Calculated properties

## MgCrV(PO4)2F2 (P-1)
r2SCAN+U results
K0: 105 GPa

## InVSbF6 (P3)
r2SCAN+U+rVV10 results
elastic stiffness constant C15: -5.6 GPa

## Ni6GaAl (P4/mmm)
DFT-r2SCAN results
ρλ figure of merit along the worst transport axis: 13.3 ×10⁻¹⁶ Ω m²
transport spin polarization Pt: 6 %

## La2MgMnO6 (C2/m)
r2SCAN+U results
mean atoms-in-molecules (AIM) charge on La: 2.15 e
mean atoms-in-molecules (AIM) charge on Mg: 1.75 e
mean atoms-in-molecules (AIM) charge on Mn: 2.00 e
mean atoms-in-molecules (AIM) charge on O: -1.34 e

## coronene (C24H12) (P2_1/c)
r2SCAN+rVV10 results
me* (DOS): 4.6 m_e
NC (300 K): 2.5e+20 per cm³
energy separation between the two lowest conduction bands: 0.00 eV
mh: 4.3 m_e
effective hole mass for density of states calculations: 7.2 m_e
effective density of states at the valence band edge at room temperature: 4.9e+20 per cm³

## C22H24CuN14O6 (P-1)
r2SCAN+rVV10 results
volume per atom: 9.4 Å³/atom

## Ti2PdC (R3m)
DFT-r2SCAN results
mean atoms-in-molecules (AIM) charge on Ti: 1.53 e
mean atoms-in-molecules (AIM) charge on Pd: -1.02 e
mean atoms-in-molecules (AIM) charge on C: -2.04 e

## Ti4CoZn (P4/mmm)
DFT-r2SCAN results
ε2^inter(0.5 eV): 49
ε2^inter(0.75 eV): 38
ε2^inter(1 eV): 37
ε2^inter(1.25 eV): 32
ε2^inter(1.5 eV): 27
ε2^inter(2 eV): 29